First-principles data

Formula  Case  Method  d_NN(V–S) at q = -1 [Å]  Displacement of V from the lattice site in charge state -1 [Å]
rhombohedral molybdenum disulfide  vanadium-for-Mo substitution  DD-RSH-CAM  2.33  0.00